DFT results

Within r2SCAN, a LaSnSe(100) slab (I4/mmm) (6.3 Å film) is found to have a specific surface energy of 0.9 J/m2.
A neutral Ca vacancy in CaLa2SbN (P4/mmm) (30-atom cell, from the pure elements) was studied in MACE-MPA-0 (machine-learned potential), where its E_form equals 0.2 eV.
Li2ZnGeO4 (Pmn2_1) was studied in MACE-MPA-0 (machine-learned potential), where its lowest zone-center optical phonon frequency (negative if imaginary) equals 93.44 cm⁻¹.
a PuCu2Si2(100) slab (I4/mmm) (5.9 Å film) was studied in PBEsol (remark: not the ground state), where its calculated VBM–CBM gap equals 0.0 eV.